| crystal | space group | system | method | remark | result |
|---|---|---|---|---|---|
| Cu | Fm-3m | cleavage along a (111) plane doped with La at Cu sites, La coverage 4.52 atoms nm⁻² or 1 per 4 primitive 1×1 cells, no net cell charge, cleavage through a 2.06 Å interlayer gap, La on the relaxed free surface after separation | r²SCAN | - | Bader charge of La 1.30 e; shortest La-Cu distance 2.897 Å; height of La above the outermost host atom 1.42 Å |
| clean (10-10) facet of GaN | - | ordered monolayer of the thiol C12H26S (R-SH → RS* + H*, R = dodecyl, H* on a surface anion), 4.06 molecules/nm², 2 per cell | r²SCAN+rVV10 on rev-vdW-DF2 geometries | not checked against measurements | reaction energy per molecule (from the uncoated surface and the gas, negative if favourable) -3.88 eV |
| gas-phase reaction Ru(CH2CHCH2)2(cod) → Ru(cod) + CH2CHCH2CH2CHCH2 | - | cod: 1,5-cyclooctadiene | rev-vdW-DF2//PBE0-D3(BJ) | the same calculation in ωB97M-V missed its lab check on main-group barriers; the saddle lies below the separated products | activation enthalpy at 298 K (one step) 232.9 kJ/mol |
| bare Ru(0001) surface | - | reaction [C4H4S]* + Ru(tmm)(CO)3 → [C4H4S]Ru(tmm)(CO)2* + CO (Ru(tmm)(CO)3 = tricarbonyl(trimethylenemethane)ruthenium) at a full inhibitor layer of thiophene (bound by thiophene → C4H4S*; 2.5 per nm²), 1.57 nm² supercell | optB88-vdW//r²SCAN+rVV10 | not checked against measurements; the separated products may be too high | reaction energy (from the separated reactants to the separated products) 0.42 eV |
| O vacancy decorated with NH near the interface of amorphous Al2O3 on amorphous InGaZnO4 | - | 6.4 Å into the a-InGaZnO4 from interface 1 | HISS | one site in one model; a metastable level in HSE06; the same calculation in HSE06 missed its lab check | transition level above valence band of amorphous InGaZnO4 (+1/0) 1.62 eV |
| zinc-blende AlP | F-43m | - | HSE06 (partly with r²SCAN force constants) + Boltzmann transport (3- and 4-phonon scattering) | only informally compared with measurements | lattice thermal conductivity at 300 K (isotopically pure) 105 W/(m K) |
| an extra Ag atom in amorphous Ta50C25N25 | - | relaxed from the largest voids, mean over sites | r²SCAN | a learned potential made the glass | Bader charge of Ag (at rest) -0.26 e; Bader volume of Ag (at rest) 16.1 Å³; magnetic moment of Ag (at rest) 0.0 μB; distance from Ag to its nearest atom (at rest) 2.28 Å |
| the gas-phase reaction NiF → Ni + F | - | - | a collision-limit estimate on ωB97M-V//PBE0-D3(BJ) | not checked against measurements; unsure, as CCSD(T) disagrees; a ground state's spin is unsure; the program warned about an electronic state | log10 of an upper bound on the high-pressure rate constant in s⁻¹ (200 °C) -30.7; log10 of an upper bound on the high-pressure rate constant in s⁻¹ (300 °C) -22.6; log10 of an upper bound on the high-pressure rate constant in s⁻¹ (400 °C) -17.0 |
| amorphous InGaZnO4 with a low mass density of 5.53 g cm⁻³ | - | O atom (neighbours Ga at 1.84 Å (which has 5 O), In at 2.10 Å (5 O), In at 2.15 Å (6 O)), quenched structure 2, no defects, broadening of 1 eV, energy axis shifted so the ZnO peak matches experiment | r²SCAN with half a core hole | not checked against measurements; a learned potential made the glass | peak cross-section of the O K-edge absorption (1st of 6 peaks) 0.75 Mb; peak cross-section of the O K-edge absorption (2nd of 6 peaks) 0.85 Mb; peak cross-section of the O K-edge absorption (3rd of 6 peaks) 0.86 Mb; peak cross-section of the O K-edge absorption (4th of 6 peaks) 0.87 Mb; peak cross-section of the O K-edge absorption (5th of 6 peaks) 0.56 Mb; peak cross-section of the O K-edge absorption (6th of 6 peaks) 0.48 Mb |
| cleavage of the Si–Ge bond by aqueous HF2⁻ in the Si(GeH3)2(OH)-GeH3 cluster model of SiGe | - | 3 additional explicit water molecules, 1 M etchant, associative mechanism | PBE0-D3(BJ)/SMD//B3LYP-D4 | this method missed its lab check | Gibbs energy of the reactant complex relative to the separated reactants (25 °C) 18.5 kJ/mol; Gibbs energy of the first transition state relative to the separated reactants (Si-F forms and 2 H transfers, 25 °C) 58.5 kJ/mol; Gibbs energy of the first intermediate relative to the separated reactants (adduct, 25 °C) 51.8 kJ/mol; Gibbs energy of the second transition state relative to the separated reactants (Si-Ge breaks, 25 °C) 62.1 kJ/mol; Gibbs energy of the third intermediate relative to the separated reactants (with the bond broken and a new group on the center, 25 °C) 65.6 kJ/mol; Gibbs energy of the fourth transition state relative to the separated reactants (H transfer, 25 °C) 67.3 kJ/mol |
| CH3C(CH2)CH3 adsorbed on Si-terminated TaSi2(10-12) | - | - | optB88-vdW//rev-vdW-DF2 | the same calculation in rev-vdW-DF2 missed its lab check | adsorption energy (negative if bound) -0.91 eV; formation energy (against CH4(g) and H2(g)) 2.36 eV |
| gas-phase reaction SiMe3(iBu) → SiMe3 + iBu | - | - | a collision-limit estimate on CCSD(T)//PBE0-D3(BJ) | not checked against measurements | log10 of an upper bound on the high-pressure rate constant in s⁻¹ (200 °C) -20.8; log10 of an upper bound on the high-pressure rate constant in s⁻¹ (300 °C) -13.7; log10 of an upper bound on the high-pressure rate constant in s⁻¹ (400 °C) -8.7 |